Compound; Space group; Case; Functional; Remark; Energy relative to the P1 ordering with 59% unlike pairs [meV/atom]
Co2Cu6Ni3Pt5; P1, triclinic; P1 order with 47% unlike pairs; BEEF-vdW; doubtful: it includes the strain energy of another functional's geometry; 25.14